compound & symmetry & system & method & calculated widest gap near the Fermi level [eV] & calculated gap between filled and empty levels [eV] & net spin moment of the cell [μB] & largest spin moment on one atom [μB] \\
\hline
InGaAlP$_{3}$ & P3m1 & substitutional silicon on the aluminum site (site 1 of 2), 1/6 substitution & HSE06+D3(BJ) & 1.569 & 0.000 & 1 & 0.074 \\